Calculated properties

compound, symmetry, case, functional, lowest zone-center optical phonon frequency (negative if imaginary) [1/cm]
MoW, No. 65, -0.8% uniaxial strain along [001], EAM (force field), 154.7